First-principles data

BaCu4TiO(PO4)4 (space group P4212) was studied in r2SCAN, where its K/μ equals 2.02, its compressional wave velocity equals 5.61 km s⁻¹, its transverse sound velocity equals 3.06 km s⁻¹, its mean acoustic wave velocity equals 3.42 km s⁻¹, its Debye temp. equals 442 K and its minimum lattice thermal conductivity κ_min equals 1.2 W/m·K.
Within r2SCAN, Cu4MgSc2Y (space group R-3m, no. 166) (remark: metallic, and in good metals electrons carry most of the heat) is found to have a K/μ of 2.19, a compressional wave velocity of 4.81 km s⁻¹, a transverse sound velocity of 2.56 km s⁻¹, a mean acoustic wave velocity of 2.86 km s⁻¹, a Debye temp. of 328 K and a minimum lattice thermal conductivity κ_min of 0.82 W/m·K.
double perovskite Ba2LuO6Ru was studied in r2SCAN, where its K/μ equals 1.67, its compressional wave velocity equals 6.05 km s⁻¹, its transverse sound velocity equals 3.49 km s⁻¹, its mean acoustic wave velocity equals 3.88 km s⁻¹, its Debye temp. equals 477 K and its minimum lattice thermal conductivity κ_min equals 1.2 W/m·K.
Ca2PSn (space group Cmcm, no. 63) was studied in r2SCAN+rVV10 (remark: metallic, and in good metals electrons carry most of the heat), where its K/μ equals 1.89, its compressional wave velocity equals 4.48 km s⁻¹, its transverse sound velocity equals 2.49 km s⁻¹, its mean acoustic wave velocity equals 2.78 km s⁻¹, its Debye temp. equals 272 K and its minimum lattice thermal conductivity κ_min equals 0.57 W/m·K.
Within r2SCAN+U, FeLaO6SnZn (space group Pc, no. 7) is found to have a K/μ of 2.49, a compressional wave velocity of 5.93 km s⁻¹, a transverse sound velocity of 3.03 km s⁻¹, a mean acoustic wave velocity of 3.40 km s⁻¹, a Debye temp. of 438 K and a minimum lattice thermal conductivity κ_min of 1.2 W/m·K.
Within r2SCAN, AuCo2Sc4 (space group R-3m, no. 166) (remark: metallic, and in good metals electrons carry most of the heat) is found to have a K/μ of 2.06, a compressional wave velocity of 4.62 km s⁻¹, a transverse sound velocity of 2.51 km s⁻¹, a mean acoustic wave velocity of 2.80 km s⁻¹, a Debye temp. of 316 K and a minimum lattice thermal conductivity κ_min of 0.77 W/m·K.
Within r2SCAN+U, ordered MgW0.5Mo0.5O3 (space group P21/c, no. 14) is found to have a K/μ of 2.21, a compressional wave velocity of 6.87 km s⁻¹, a transverse sound velocity of 3.65 km s⁻¹, a mean acoustic wave velocity of 4.08 km s⁻¹, a Debye temp. of 550 K and a minimum lattice thermal conductivity κ_min of 1.6 W/m·K.
Sr3Fe2(SeO3)6 (space group R-3c) was studied in r2SCAN+U, where its K/μ equals 1.93, its compressional wave velocity equals 4.60 km s⁻¹, its transverse sound velocity equals 2.55 km s⁻¹, its mean acoustic wave velocity equals 2.84 km s⁻¹, its Debye temp. equals 341 K and its minimum lattice thermal conductivity κ_min equals 0.88 W/m·K.